Compound, Space group, System, measured, Method, Remark, Result
κ-Co3AlC, Pm-3m, -, -, HSE06, -, density of states within about 0.4 eV of the Fermi level 0.317 states/eV per atom
L12 NbRu3, Pm-3m, "Hf(Nb) center, substituted fraction x = 1/8", -, PBEsol, -, substitution energy -0.16 eV
ordered Sn0.25Ge0.75Se2, C2, "Te(Se) center (site 4 of 4), substituted fraction x = 1/24", -, PET-OMat-S (machine-learned potential), -, substitution energy 0.38 eV
L12 Ag3In(311), -, film thickness 5.0 Å, -, r2SCAN, doubtful, density of states within about 0.2 eV of the Fermi level 0.269 states/eV per atom
Zn3SSeTe, Imm2, -, -, PBEsol, -, transverse speed of sound in a polycrystal 2.327 km/s; elastic Debye temperature 272.2 K
Rb2Cu2HfTe4, C2/m, "(010) surface, 8.3 Å film", -, r2SCAN, -, mean distance to the nearest neighbour 2.788 Å; distance between the film's outermost nuclei 7.181 Å; shortest distance between two atoms 2.501 Å
LiMgBN2, I-4m2, -, -, HSE06, -, theoretical smallest direct gap 4.692 eV
Sr2Ca2Zn3(0001), R-3m, film thickness 8.8 Å, -, r2SCAN, -, density of states within about 0.2 eV of the Fermi level 0.738 states/eV per atom
CaTi2O4-type magnesium aluminum oxide, -, "Se(O) center (next to 2 Al and 2 Mg), substituted fraction x = 1/40", -, r2SCAN, -, theoretical widest gap near the Fermi level 4.194 eV; theoretical gap between filled and empty levels 4.194 eV
NbSn5, Pmma, "Ta(Nb) center, substituted fraction x = 1/4", -, PBEsol, -, density of states within about 0.4 eV of the Fermi level 0.481 states/eV per atom
Sr2MgGa3Al4, C222, "Li(Ga) center (5-fold site), substituted fraction x = 1/9", -, r2SCAN+D3(BJ), -, density of states within about 0.4 eV of the Fermi level 0.257 states/eV per atom
SrRhAs, P63/mmc, -, -, PBEsol, -, elastic constant C33 87.49 GPa; elastic constant C44 27.99 GPa; Poisson's ratio (Hill average) 0.354; longitudinal speed of sound in a polycrystal 4.214 km/s; transverse speed of sound in a polycrystal 2.005 km/s; elastic Debye temperature 237.8 K
ordered Mn2Ga0.5Al2.5(100), C2/m, film thickness 11.8 Å, -, r2SCAN+rVV10, -, density of states within about 0.2 eV of the Fermi level 0.523 states/eV per atom; spin polarisation near the Fermi level -30.09 %; largest spin moment on one atom 4.059 μB
Fr2NiCl6(110), Fm-3m, film thickness 7.3 Å, -, PBEsol, -, ionization potential 6.62 eV
chalcopyrite magnesium silicon arsenide, -, "Re(Mg) center, substituted fraction x = 1/16", -, r2SCAN, -, lattice constant a 5.881 Å; lattice constant c 10.78 Å; mean distance from the doped site to its 4 nearest neighbours 2.423 Å; change in volume per atom -0.361 %
Cd6Hg12Zn3Te19I2, Cm, close dopant pair, -, PBEsol, -, theoretical gap between filled and empty levels 0.000 eV
Zr3Ti3Ge2Si(10-10), P-62m, film thickness 6.1 Å, -, r2SCAN+SOC, doubtful: it includes the strain energy of another functional's geometry, surface energy 2.28 J/m2
BaGeAs2O8, C2/m, "V(As)^× center, 36-atom simulation cell", -, AM05, doubtful, theoretical widest gap near the Fermi level 1.249 eV
Sr3TiAl2O9, P-3m1, "V(Sr)^× center (site 2 of 2), 45-atom simulation cell", -, r2SCAN, -, density of states within about 0.4 eV of the Fermi level 0.664 states/eV per atom
HfZrSn(10-10), P-62m, film thickness 13.3 Å, -, r2SCAN+SOC, -, density of states within about 0.2 eV of the Fermi level 0.789 states/eV per atom
Ge7S2Te5, Cm, "Se substituting for Te (site 3 of 5), 1 in 15", -, vdW-DF, doubtful: it includes the strain energy of another functional's geometry, substitution energy -0.31 eV
rutile WO2, P42/mnm, -, WO2 (P21/c): density = 10.8 g/cm³, r2SCAN, -, lattice constant a 4.980 Å; lattice constant c 2.684 Å; density 10.77 g/cm³; mean distance to the nearest neighbour 1.969 Å; mean distance from W to its 6 nearest neighbours 2.025 Å
ordered YHf0.5Zr0.5N2, P2/m, "V(Hf)^× center, 64-atom simulation cell", -, LDA, doubtful, density of states within about 0.4 eV of the Fermi level 0.161 states/eV per atom
SnTe3(001), P4/nmm, film thickness 12.9 Å, -, PBEsol, -, mean distance to the nearest neighbour 3.080 Å; distance between the film's outermost nuclei 9.583 Å; shortest distance between two atoms 3.060 Å